First-principles data

We ran DFT (PBEsol) on S segregant at the Σ11 (113)[1-10] STGB in fcc Au (1 solute atom per 0.71 nm²) (remark: the same calculation in r2SCAN missed its lab check) and found that its solute binding energy at the most stable site relative to a substitutional site in bulk Au, negative if bound is -0.35 eV.